Calculated properties

crystal; symmetry; theory; remark; energy relative to the composition-weighted average of Pt4Zn3Ga and Pt4In3Ga in their I4/mmm forms [meV per atom]
Ga1 In1 Pt4 Zn2; #38; PET-OMAD-S (machine-learned potential); doubtful: the cell and its end members may not have kept one structure; 29.09